Calculated properties

According to LAK with a full core hole on r2SCAN geometries, an O atom (of a hydroxyl; neighbours In at 2.14 Å (which has 5 O), In at 2.16 Å (5 O), Zn at 2.26 Å (5 O); H at 0.984 Å; 0.98 Å from the defect) at interstitial H (charge +1; as a hydroxyl; nearest metals In at 2.6 Å, Zn at 2.6 Å, Ga at 2.7 Å, In at 2.8 Å and Zn at 2.8 Å) in amorphous InGaZnO4 of low density (5.24 g/cm³) (remark: such values missed their lab check; a learned potential made the glass) has a shift of the onset of the O K-edge absorption (relative to the same atom without the defect) of 2.60 eV and a shift of the centroid of the O K-edge absorption (relative to the same atom without the defect) of 0.87 eV.